Computed values

Calculations on the (131) surface of SrRhGe3 (space group Cmmm, #65) with r2SCAN (remark: on (131), next to Rh) yield a barrier to splitting adsorbed H2 in r2SCAN of 0.00 eV, an energy of H2's fragments side by side in r2SCAN of -0.61 eV and a transition-state energy for splitting H2 in r2SCAN of -0.46 eV. With r2SCAN, we obtain for the (11-20) surface of ordered GaSe0.75S0.25 (space group P6_3mc, #186) (remark: on (11−20), next to Ga and Se) a barrier to splitting adsorbed H2 in r2SCAN of 0.53 eV and an energy of H2's fragments side by side in r2SCAN of -0.37 eV. With r2SCAN, we obtain for the (0001) surface of Pd2Ta5Mo2N6 (space group R3m) (remark: on (0001), next to Pd) a barrier to splitting adsorbed H2 in r2SCAN of 0.16 eV, a transition-state energy for splitting H2 in r2SCAN of -0.12 eV and an energy of H2's fragments side by side in r2SCAN of -0.76 eV. With r2SCAN, we obtain for the (011) surface of Co4SiP3 (space group Pm, #6) (remark: on the SiP side of (011), next to Co) a barrier to splitting adsorbed H2 in r2SCAN of 0.10 eV and a transition-state energy for splitting H2 in r2SCAN of 0.03 eV. Calculations on the (001) surface of Ba4P2S (space group Pnma, #62) with r2SCAN (remark: on (001), nearest to Ba and P) yield a barrier to splitting adsorbed H2 in r2SCAN of 0.03 eV and a transition-state energy for splitting H2 in r2SCAN of -0.04 eV. Calculations on the (001) surface of Co4GeP3 (space group P2_1/m, #11) with r2SCAN (remark: on (001), next to Co) yield a barrier to splitting adsorbed H2 in r2SCAN of 0.23 eV and a transition-state energy for splitting H2 in r2SCAN of -0.12 eV. Calculations on the (102) surface of RuSbAs (space group P2_12_12_1, #19) with r2SCAN (remark: on (102), nearest to Ru) yield a barrier to splitting adsorbed H2 in r2SCAN of 0.09 eV and an energy of H2's fragments side by side in r2SCAN of -0.57 eV. With r2SCAN, we obtain for the (101) surface of Pd6AsS (space group C2, #5) (remark: on (101), next to Pd) a barrier to splitting adsorbed H2 in r2SCAN of 0.27 eV, a barrier to splitting gaseous H2 in r2SCAN of 0.08 eV, an energy of H2's fragments side by side in r2SCAN of -0.32 eV and a transition-state energy for splitting H2 in r2SCAN of 0.08 eV. Calculations on the (010) surface of NaNi17CuIn36Sn5 (space group P1, #1) with r2SCAN (remark: on the NaIn3 side of (010), next to Ni) yield a barrier to splitting adsorbed H2 in r2SCAN of 0.20 eV, a transition-state energy for splitting H2 in r2SCAN of -0.20 eV and an energy of H2's fragments side by side in r2SCAN of -0.26 eV. With r2SCAN, we obtain for the (110) surface of Rh2Pd6ZnIn7 (space group Fd-3m, #227) (remark: on the RhPd3ZnIn3 side of (110), next to Rh) a barrier to splitting adsorbed H2 in r2SCAN of 0.04 eV, an energy of H2's fragments side by side in r2SCAN of -0.24 eV and a transition-state energy for splitting H2 in r2SCAN of -0.17 eV. Calculations on the (102) surface of La6GeTe7 (space group P2_1, #4) with r2SCAN (remark: on (102), next to La) yield a barrier to splitting adsorbed H2 in r2SCAN of 0.05 eV and a transition-state energy for splitting H2 in r2SCAN of -0.11 eV. Calculations on the (110) surface of NbGaSi (space group Fdd2, #43) with r2SCAN (remark: on (110), next to Nb) yield a barrier to splitting adsorbed H2 in r2SCAN of 0.25 eV, a transition-state energy for splitting H2 in r2SCAN of -0.20 eV and an energy of H2's fragments side by side in r2SCAN of -0.75 eV. With r2SCAN, we obtain for the (113) surface of ordered TiGe0.5Si1.5 (space group Amm2, #38) (remark: on the second side of (113), next to Ti) a barrier to splitting adsorbed H2 in r2SCAN of 0.43 eV, a barrier to splitting gaseous H2 in r2SCAN of 0.02 eV and a transition-state energy for splitting H2 in r2SCAN of 0.02 eV. With r2SCAN, we obtain for the (001) surface of TiPt2Cd (space group Pmmn, #59) (remark: on (001), next to Pt) a barrier to splitting adsorbed H2 in r2SCAN of 0.27 eV, a barrier to splitting gaseous H2 in r2SCAN of 0.03 eV and a transition-state energy for splitting H2 in r2SCAN of 0.03 eV. With r2SCAN, we obtain for the (110) surface of Cu2NiSn (space group F-43m) (remark: on (110), next to Ni) a barrier to splitting adsorbed H2 in r2SCAN of 0.03 eV and a transition-state energy for splitting H2 in r2SCAN of -0.17 eV.